{"formula": "(10-10) HfTi2N3 surface", "sg": "P-3m1", "case": "10.7 Å film", "xc": "DFT-PBE", "mean NN distance [Å]": 2.061, "separation of the film's two opposite outermost atomic planes [Å]": 9.477, "minimum atomic pair distance r_min [Å]": 1.964}
{"formula": "MgGeO3", "sg": "C2/m", "case": "(100) surface, 6.2 Å film", "xc": "DFT-PBEsol", "mean NN distance [Å]": 1.830, "separation of the film's two opposite outermost atomic planes [Å]": 6.090, "minimum atomic pair distance r_min [Å]": 1.766}
{"formula": "TaTi2C3", "sg": "Immm", "case": "(010) surface, 4.4 Å film", "xc": "DFT-PBE", "mean NN distance [Å]": 2.136, "separation of the film's two opposite outermost atomic planes [Å]": 2.271, "minimum atomic pair distance r_min [Å]": 2.087}
{"formula": "tolbachite (copper(II) chloride)", "case": "ultrathin sheet, 2 layers", "xc": "PBE+D3(BJ)", "mean NN distance [Å]": 2.284, "thickness between the outermost atoms [Å]": 8.531, "mean interlayer d-spacing [Å]": 5.774}
{"formula": "ZrSnSSe3", "sg": "Cm", "case": "sheet, 2 layers", "xc": "PBE+D3(BJ)", "mean NN distance [Å]": 2.633, "thickness between the outermost atoms [Å]": 9.460, "mean interlayer d-spacing [Å]": 6.065}
{"formula": "(11-20) FeCo2 surface", "sg": "P-6m2", "case": "6.1 Å film", "xc": "DFT-PBEsol", "mean NN distance [Å]": 2.372, "separation of the film's two opposite outermost atomic planes [Å]": 5.006, "minimum atomic pair distance r_min [Å]": 2.328}
{"formula": "Ni2In3", "case": "(0001) film, about 11 Å thick, with Ag for the outermost In", "xc": "DFT-PBEsol", "mean NN distance [Å]": 2.518, "thickness between the outermost atoms [Å]": 8.799, "nearest-neighbor distance between a substituted site and the rest of the film [Å]": 2.524}
{"formula": "(11-20) YAuZn4 surface", "sg": "P6/mmm", "case": "4.4 Å film", "xc": "DFT-PBE", "mean NN distance [Å]": 2.706, "separation of the film's two opposite outermost atomic planes [Å]": 2.606, "minimum atomic pair distance r_min [Å]": 2.618}
{"formula": "SrLa", "case": "(11-20) surface slab, about 12 Å thick, with Ba for the outermost Sr", "xc": "DFT-PBEsol", "mean NN distance [Å]": 3.588, "thickness between the outermost atoms [Å]": 10.87, "nearest-neighbor distance between a substituted site and the rest of the film [Å]": 3.970}
{"formula": "Al2PAs", "sg": "Pmn21", "case": "(110) surface, 10.2 Å film", "xc": "DFT (r2SCAN)", "mean NN distance [Å]": 2.349, "separation of the film's two opposite outermost atomic planes [Å]": 8.524, "minimum atomic pair distance r_min [Å]": 2.246}
{"formula": "LaTiAl4", "sg": "P6/mmm", "case": "(11-20) surface, 4.5 Å film", "xc": "DFT-PBEsol", "mean NN distance [Å]": 2.787, "separation of the film's two opposite outermost atomic planes [Å]": 2.441, "minimum atomic pair distance r_min [Å]": 2.663}
{"formula": "(11-20) ordered Cd0.4Hg0.2Zn0.4S surface", "sg": "R3m", "case": "4.0 Å film", "xc": "DFT (r2SCAN)", "mean NN distance [Å]": 2.348, "separation of the film's two opposite outermost atomic planes [Å]": 2.609, "minimum atomic pair distance r_min [Å]": 2.241}